Simulation summary

The reaction RuCp2 → C10H9Ru* + H* (by C-H scission, with the H going to the surface's N; RuCp2 = bis(cyclopentadienyl)ruthenium) at a full inhibitor layer of 3-hexyne (bound by hexyne → C6H9* + ½ H2; 2.8 per nm²) on bare (100) face of TiN (in-plane cell area 1.78 nm²) was studied in r2SCAN+rVV10 (remark: not checked against measurements; a spectator ligand has slipped on or left its metal), where its reaction energy (from the separated reactants to the adsorbed products) equals 2.33 eV.
Within r2SCAN+rVV10, the reaction O-H* + Ru(dmpd)2 → O-Ru(dmpd)* + Hdmpd (Ru(dmpd)2 = bis(2,4-dimethylpentadienyl)ruthenium) at a full inhibitor layer of acetic acid (bound by AcOH + OH* → C2H3O2* + H2O; 0.7 per nm²) on methylated amorphous SiO2 (a model of SiOCH), with 2.8 Si-CH3 and 1.4 OH per nm² (1.45 nm² cell) (remark: not checked against measurements; one patch of a glass that a learned potential made; the slab may have a lower form) is found to have a reaction energy (from the separated reactants to the adsorbed products) of 1.69 eV and a reaction energy (from the separated reactants to the separated products) of 1.62 eV.
Within optB88-vdW//rev-vdW-DF2, the reaction CHC(O)CHC(C)O* → CC(O)CHC(C)O* + H* on Mo(111) (remark: not checked against measurements) is found to have a reaction energy (each species adsorbed separately) of 0.19 eV.
the reaction SiClCH3* → SiCH3* + Cl* on Si-terminated Mo3Si(110) was studied in rev-vdW-DF2 (remark: not checked against measurements), where its reaction energy (each species adsorbed separately) equals 0.00 eV.
Within rev-vdW-DF2, the decomposition of adsorbed C2H2 to adsorbed CHC and adsorbed H on the nitrogen-terminated (10-11) face of ε-TaN (remark: not checked against measurements) is found to have a reaction energy (each species adsorbed separately) of 0.04 eV.
Within HSE06-D3(BJ)//r2SCAN+rVV10, the reaction N-H* + HfCp(NMe2)3 → N-Hf(C5H5)(NMe2)2* + HNMe2 (HfCp(NMe2)3 = (cyclopentadienyl)tris(dimethylamido)hafnium) at a full inhibitor layer of acetylacetone (enol) (bound by Hacac + NH2* → C5H7O2* + NH3; 3.4 per nm²), less one molecule per cell, on amorphous Si3N4 with surface densities of 4.3 NH2 and 4.3 NH per nm² (in-plane cell area 1.16 nm²) (remark: not checked against measurements; its edge-sharing tetrahedra may be unusually reactive; one patch of a glass that a learned potential made; the slab has a lower form) is found to have a reaction energy (from the separated reactants to the separated products) of 0.67 eV.
Within rev-vdW-DF2//r2SCAN+rVV10, the reaction [C3H7O]* + HfCl4 → Cl* + [C3H7O]HfCl3* at a full inhibitor layer of isopropanol (bound by iPrOH → C3H7O* + ½ H2; 3.8 per nm²), less one molecule per cell, on Ru (0001), bare (in-plane cell area 1.57 nm²) (remark: not checked against measurements; the separated products may be too high) is found to have a reaction energy (from the separated reactants to the separated products) of -0.46 eV.
Within optB88-vdW//rev-vdW-DF2, the dissociation of adsorbed BH3 into adsorbed BH2 and H on Rh(211) (remark: not checked against measurements) is found to have a reaction energy (each species adsorbed separately) of -0.35 eV.